formula, space group, system, functional, result, measured
Nb₃Ru₅Ti₂, P4/mmm, -, hybrid DFT (HSE06), formation energy from the elements -0.60 eV/atom, -
FeNiPt2, P-1, -, EAM (force field), B_0 211 GPa, -
chalcopyrite AISe, -, [001] axis strained uniaxially by +2.4%, hybrid DFT (HSE06), strain averaged over the two transverse directions -0.999 %, -
Se, P21, -, rev-vdW-DF2, b 6.363 Å; density 4.851 g/cm3; mean nearest-neighbor separation 2.409 Å; interaxial angle β in the conventional cell 90.97 deg, Se (phase not stated): density 4.79 g/cm³ (one of several solid forms)